DFT results

With MN12-SX, we obtain for the Y-Ru compound YRu [No. 221] (uniaxial strain ∥ [111]: -1.5%) a mean density of states in a window of roughly ±0.2 eV centred on E$_{F}$ of 0.453 states/eV per atom and an average Fermi velocity of 9.928 10⁵ m/s. With LDA+SOC, we obtain for TiSe$_{2}$ (titanium selenide) [No. 194] a mean density of states in a window of roughly ±0.2 eV centred on E$_{F}$ of 0.475 states/eV per atom. With DFT-LDA, we obtain for LaNbP$_{2}$ (lanthanum niobium phosphide) [No. 166] (lattice parameters set to LaHfP$_{2}$ values) a mean density of states in a window of roughly ±0.2 eV centred on E$_{F}$ of 0.421 states/eV per atom and an average Fermi velocity of 3.694 10⁵ m/s. With DFT (PBEsol), we obtain for Al$_{3}$NiCoIrZr$_{3}$ [No. 174] a mean density of states in a window of roughly ±0.2 eV centred on E$_{F}$ of 0.524 states/eV per atom. With DFT (PBEsol), we obtain for the Ti-Ir-Co compound Ti$_{6}$IrCo [No. 139] (under +2.25% shear between [110] and [001]) a mean density of states in a window of roughly ±0.2 eV centred on E$_{F}$ of 1.213 states/eV per atom, a spin polarisation of the electronic states near the Fermi level of -1.21 %, a maximum spin magnetic moment on a single atom of 0.676 Bohr magnetons, a ΔE vs. the undeformed cell of 2.189 meV atom⁻¹ and a shear stress σ$_{s}$ of 2.054 GPa. Calculations on BaIrPb [P4/nmm] (at 2 GPa) with PBEsol+SOC yield a mean density of states in a window of roughly ±0.2 eV centred on E$_{F}$ of 0.776 states/eV per atom. With HSEsol, we obtain for the U-Al compound UAl$_{3}$ [No. 221] (uniaxial strain ∥ [001]: +2.25%) (remark: not the ground state) a mean density of states in a window of roughly ±0.2 eV centred on E$_{F}$ of 0.373 states/eV per atom, a spin polarisation of the electronic states near the Fermi level of 28.17 %, a maximum spin magnetic moment on a single atom of 2.142 Bohr magnetons, a ΔE vs. the undeformed cell of 7.623 meV atom⁻¹ and a tension-positive uniaxial stress of 3.705 GPa. Calculations on the Ta-W-Ga compound Ta$_{2}$W$_{3}$Ga [No. 65] with r2SCAN meta-GGA yield a mean density of states in a window of roughly ±0.2 eV centred on E$_{F}$ of 0.578 states/eV per atom. Calculations on the Sc-Pt-Cu-Sn compound ScPtCuSn [No. 216] with r²SCAN+D3(BJ)-ATM yield a mean density of states in a window of roughly ±0.2 eV centred on E$_{F}$ of 0.321 states/eV per atom and an average Fermi velocity of 5.422 10⁵ m/s. With r²SCAN+rVV10, we obtain for MgTl$_{2}$P$_{2}$ (magnesium thallium phosphide) [No. 194] a mean density of states in a window of roughly ±0.2 eV centred on E$_{F}$ of 0.155 states/eV per atom. With optB88-vdW, we obtain for the V-Au compound V$_{8}$Au [No. 139] a mean density of states in a window of roughly ±0.2 eV centred on E$_{F}$ of 1.027 states/eV per atom. Calculations on CoPd$_{5}$Si$_{3}$ (cobalt palladium silicide) [No. 119] with HSE12s yield a mean density of states in a window of roughly ±0.2 eV centred on E$_{F}$ of 0.201 states/eV per atom.